Crystal, Space group, System, Method, Remark, Result
SnNb2MoS8, P3m1, -, r2SCAN+rVV10, doubtful, density of states within about 0.4 eV of the Fermi energy 0.245 states/eV per atom
Y₂Sc₅InN₈, "C2/m, monoclinic", "neutral nitrogen vacancy (next to 3 Sc and 3 Y), 32-atom cell, chemical potentials of the pure elements", optPBE-vdW, doubtful: it includes the strain energy of another functional's geometry, E_f 3.94 eV
Mn₅Fe₃Co₄Sn₂Si₂, "I-42m, tetragonal", -, DFT-PBEsol, -, density of states within about 0.4 eV of the Fermi energy 1.040 states/eV per atom; spin polarisation of the electronic states near the Fermi level 25.57 %; G_Hill 89.17 GPa; Hill-averaged Young's modulus 235.6 GPa; Γ-point frequency of the computational cell's topmost phonon branch 360.9 cm-1; maximum local spin moment 2.858 Bohr magnetons
Ca₂CoNaN, "P4/mmm, tetragonal", -, DFT-HSE06, -, density of states within about 0.4 eV of the Fermi energy 0.413 states/eV per atom
D1a WNi₄, -, -, DFT-HSE06, doubtful: it includes the strain energy of another functional's geometry, formation energy per atom 0.06 eV per atom
(1 0 0) Ag₂InGaSe₂Te₂ surface, "C2, monoclinic", 12.5 Å thick layer, DFT-PBEsol, -, ionization potential 5.35 eV
CaMg5La2, I4/mmm, "(100) surface, 7.4 Å film", PET-OMAD-S (machine-learned potential), -, surface formation energy 0.65 J/m2
TaNbCN, "R-3m, rhombohedral", "bismuth dopant on a niobium site, 1 in every 8 substituted", DFT-r2SCAN, -, ΔE_sub 6.96 eV
TiNb₄C₄, "I4/m, tetragonal", "neutral niobium-on-titanium antisite defect, 36-atom simulation cell", BEEF-vdW, -, density of states within about 0.4 eV of the Fermi energy 0.438 states/eV per atom
(0 0 1) YSeO₃F surface, "P2₁/c, monoclinic", 3.5 Å thick layer, DFT (LDA), doubtful: it includes the strain energy of another functional's geometry, surface formation energy 0.56 J/m2
Hf₆VSb₂, "P31m, trigonal", "neutral hafnium-on-antimony antisite defect, 27-atom simulation cell", DFT-PBEsol, -, density of states within about 0.4 eV of the Fermi energy 0.885 states/eV per atom
CsSiTe3, Cc, "neutral Te vacancy (site 4 of 6), 40-atom cell", DD-r2SCANH, -, theoretical max. energy gap near E_F 2.115 eV; theoretical E_LUMO − E_HOMO 2.115 eV
WPt₅Zn₄, "P4/mmm, tetragonal", -, r2SCAN+rVV10, -, density of states within about 0.2 eV of the Fermi energy 0.315 states/eV per atom
Ba₂SrAg, "Pnma, orthorhombic", -, MACE-MPA-0 (machine-learned potential), -, G_Hill 6.38 GPa; Hill-averaged Young's modulus 16.52 GPa; Poisson's ratio from the Hill-averaged bulk and shear moduli 0.295; longitudinal wave velocity of the polycrystalline aggregate 2.299 km s⁻¹; v_t (polycrystal) 1.239 km s⁻¹; Debye characteristic temperature from elastic data 114.1 K
(11-20) AgIn₃ surface, "P-6m2, hexagonal", 9.7 Å thick layer, DFT-HSE06, doubtful: it includes the strain energy of another functional's geometry, surface formation energy 0.30 J/m2
PdAuSn₆Sb₂, -, "(100)-oriented slab, ~12 Å thick, indexed on the ordered crystal's axes, outermost Sn replaced by Pb", DFT-r2SCAN, -, E_vac − E_F 3.74 eV
YAlN₂, "P-4m2, tetragonal", "neutral yttrium-on-aluminum antisite defect, 32-atom cell, chemical potentials of the pure elements", DFT (LDA), doubtful: it includes the strain energy of another functional's geometry, E_f -1.00 eV
In2TeSe, R-3m, "(11-20) surface, 8.5 Å film", DFT-PBEsol, -, surface formation energy 0.35 J/m2
SrCaTi2O6, I-42m, -, HSEsol, -, theoretical bandgap energy 3.58 eV
(10-11) MgCu₆Zn₆ surface, "P6/mmm, hexagonal", 3.8 Å thick layer, DFT-PBEsol, -, density of states within about 0.2 eV of the Fermi energy 0.352 states/eV per atom
(1 1 0) ZrPtIn surface, "F-43m, cubic", 11.2 Å thick layer, DFT-HSE06, -, E_vac − E_F 3.88 eV
Ti3Pd2Al2, R-3m, "neutral Pd-on-Ti antisite (next to 6 Al, 4 Pd and 4 Ti), 28-atom cell, from the pure elements", r2SCAN+D3(BJ), doubtful: it includes the strain energy of another functional's geometry, E_f -0.99 eV
Bi₂Sb₂SeTe₅, "Cm, monoclinic", "sulfur dopant on a tellurium site (site 3 of 5), 1 in every 15 substituted", rev-vdW-DF2, -, lattice constant a 7.462 angstrom; lattice constant b 4.312 angstrom; lattice parameter c 20.27 angstrom; mean dopant–neighbour distance over the 3 closest atoms 2.775 angstrom; per-atom volume change ΔV/V_0 -1.115 %
Y₂Mn₂Ga₂B, "C2/m, monoclinic", -, DFT (LDA), doubtful: it includes the strain energy of another functional's geometry, formation energy per atom -0.38 eV per atom